Calculated properties

Task: estimate the PET-OMat-S (machine-learned potential) result for Gd2Co2Pb5Si (space group Amm2) (remark: doubtful: the cell and its end members may not have kept one structure).
Answer: ΔE_mix vs. I4mm GdCoSi3 and I4mm GdCoPb3 81.80 meV atom⁻¹